Q: What does HSE06+D3 give for chalcopyrite copper gallium telluride?
A: The calculated band gap is 1.6 eV.
When it is measured, the band gap is 1.23 eV (chalcopyrite).